* Be2SnSiAs4 [No. 82], +1.6% biaxial strain in the (110) plane: r²SCAN (remark: without LO-TO splitting) highest zone-center phonon 523 cm-1
* ordered Ge0.5Si0.5O2 [No. 17]: MACE-MPA-0 (machine-learned potential) formation energy -2.4 eV/atom
* Hf2PbSiO8 [No. 35]: GGA-PBEsol (remark: without LO-TO splitting) highest zone-center phonon 790 cm-1
* Ag3PdAuSn [No. 1]: PET-OMat-S (machine-learned potential) bulk modulus 97 GPa
* NiIn2 [No. 225]: TM formation energy -0.1 eV/atom
* BeGaB [No. 216]: HSE06 lowest optical phonon at the zone centre (negative if imaginary) 408.5 cm⁻¹
* NbRu3Si2 [No. 123]: GGA-PBEsol density of states within about 0.4 eV of the Fermi level 0.555 states/eV per atom, highest zone-centre vibration of the computed cell 413.1 cm⁻¹
* CdZn5SSe5 [No. 8]: GGA-PBEsol (remark: without LO-TO splitting) highest zone-center phonon 307 cm-1